{"formula": "rock-salt aluminum nitride", "case": "-4.5% biaxial strain in the (110) plane, other dimensions held", "xc": "CHGNet 0.3.0 (machine-learned potential)", "energy difference ΔE with respect to the unstrained lattice [meV/atom]": 73.60, "mean in-plane stress σ∥ (positive = tensile) [GPa]": -34.16}
{"formula": "chalcopyrite copper indium diselenide", "case": "+0.75% biaxial strain in the (001) plane", "xc": "SevenNet-0 (machine-learned potential)", "energy difference ΔE with respect to the unstrained lattice [meV/atom]": 0.383, "mean in-plane stress σ∥ (positive = tensile) [GPa]": 0.314}
{"formula": "Ba3HfTi2O9", "sg": "Pmm2", "case": "+1.6% uniaxial strain along [010], other dimensions held", "xc": "DFT (r2SCAN)", "energy difference ΔE with respect to the unstrained lattice [meV/atom]": 2.856, "uniaxial normal stress (compression negative) [GPa]": 4.622}
{"formula": "In6WO12", "sg": "R-3", "case": "+3% biaxial strain in the (0001) plane", "xc": "DFT-PBEsol", "remark": "doubtful", "energy difference ΔE with respect to the unstrained lattice [meV/atom]": 15.65}
{"formula": "wurtzite magnesium sulfide", "case": "+1.6% biaxial strain in the (0001) plane, other dimensions held", "xc": "DFT-PBE", "energy difference ΔE with respect to the unstrained lattice [meV/atom]": 4.193, "mean in-plane stress σ∥ (positive = tensile) [GPa]": 1.974}
{"formula": "MoSSe", "case": "nanosheet, +2% biaxial strain in its plane", "xc": "GFN1-xTB (tight binding)", "energy difference ΔE with respect to the unstrained lattice [meV/atom]": 7.757, "average in-plane stress (tensile positive) [N/m]": 1.879}
{"formula": "ScInGaN3", "sg": "P3m1", "case": "-2.4% biaxial strain in the (10-10) plane", "xc": "DFT-PBE", "energy difference ΔE with respect to the unstrained lattice [meV/atom]": 15.27, "mean in-plane stress σ∥ (positive = tensile) [GPa]": -9.262}
{"formula": "GeSiO4", "sg": "I-4", "case": "+2.4% biaxial strain in the (110) plane", "xc": "DFT-PBEsol", "energy difference ΔE with respect to the unstrained lattice [meV/atom]": 3.190, "mean in-plane stress σ∥ (positive = tensile) [GPa]": 1.642}
{"formula": "Hf3AuZn2", "sg": "P-3m1", "case": "+1% uniaxial strain along [0001]", "xc": "PET-MAD-S 1.6 (machine-learned potential)", "energy difference ΔE with respect to the unstrained lattice [meV/atom]": 0.507, "uniaxial normal stress (compression negative) [GPa]": 0.894}
{"formula": "A15 V3As", "case": "+1.5% biaxial strain in the (110) plane", "xc": "DFT (r2SCAN)", "energy difference ΔE with respect to the unstrained lattice [meV/atom]": 7.253, "mean in-plane stress σ∥ (positive = tensile) [GPa]": 5.810}
{"formula": "MoB4", "sg": "Immm", "case": "+1% biaxial strain in the (001) plane", "xc": "PET-MAD-S 1.6 (machine-learned potential)", "energy difference ΔE with respect to the unstrained lattice [meV/atom]": 3.238, "mean in-plane stress σ∥ (positive = tensile) [GPa]": 6.046}
{"formula": "Li4Au3Cu3Ge2", "sg": "Cm", "case": "+3.6% biaxial strain in the (010) plane", "xc": "DFT-PBE", "remark": "doubtful", "energy difference ΔE with respect to the unstrained lattice [meV/atom]": 15.16}
{"formula": "AgAl", "sg": "P-6m2", "case": "+1.6% biaxial strain in the (0001) plane, other dimensions held", "xc": "PET-OMat-S (machine-learned potential)", "energy difference ΔE with respect to the unstrained lattice [meV/atom]": 4.565, "mean in-plane stress σ∥ (positive = tensile) [GPa]": 2.642}
{"formula": "Pb6Sn2Se3Te5", "sg": "Amm2", "case": "+1% biaxial strain in the (001) plane, other dimensions held", "xc": "DFT-PBEsol", "energy difference ΔE with respect to the unstrained lattice [meV/atom]": 2.503, "mean in-plane stress σ∥ (positive = tensile) [GPa]": 1.285}
{"formula": "MgZnSiGeO6", "sg": "R3", "case": "-0.5% uniaxial strain along [0001]", "xc": "rigid-ion Morse (force field)", "energy difference ΔE with respect to the unstrained lattice [meV/atom]": 0.231, "uniaxial normal stress (compression negative) [GPa]": -1.551}
{"formula": "Co2ZrSi2", "sg": "I4/mmm", "case": "+3% biaxial strain in the (001) plane", "xc": "PET-OMAD-S (machine-learned potential)", "energy difference ΔE with respect to the unstrained lattice [meV/atom]": 22.98, "mean in-plane stress σ∥ (positive = tensile) [GPa]": 8.910}